Simulation summary

Within vdW-DF-C09, Pb2MnCuO4 (P4/mmm) is found to have a total magnetic moment per atom of 0.00 Bohr magnetons per atom.